Calculated properties

compound, space group, method, electron DOS mass mde [m₀], CB effective density of states at 300 K [cm⁻³], energy separation to the next conduction band [eV], hole eff. mass [m₀], "m*_DOS,h [m₀]", effective DOS Nv (T = 300 K) [cm⁻³]
Ce1 Cs2 F12 Pd3, No. 166, r2SCAN, 23, 2.8e+21, 0.01, 5.2, 8.7, 6.4e+20